PBEsol predicts that NaLaPb2O6 (sodium lanthanum lead oxide) (P4/mmm) (remark: doubtful) has a N(E) within ~0.2 eV of EF of 0.053 states/eV per atom.